Calculated properties

rock-salt ZrN (Fm-3m); GGA-PBEsol; formation energy per atom: -2.0 eV per atom; vs expt.: formation enthalpy -87 kcal/mol (298 K)